Computed values

Calculations on As4Se2S3 [C2/c] (-1.2% uniaxial strain along [100]) with revPBE0 (remark: doubtful) yield an extinction coefficient k at 589 nm of 0.000.
With DFT-HSE06, we obtain for Ca2Pd2Zn [Immm] a formation energy from the elements of -0.77 eV atom⁻¹.
With DFT (LDA), we obtain for Co2FeSi [Fm-3m] (+1.8% shear strain between [001] and [110]) (remark: doubtful: the average over energy may be far from the value at the Fermi level itself, and can even change the other way) a density of electronic states g(E) within roughly 0.2 eV on either side of the Fermi level of 1.401 states/eV per atom.
With rSCAN, we obtain for B3N2As [P3m1, trigonal] an average volume per atom of 8.3 Å³ per atom.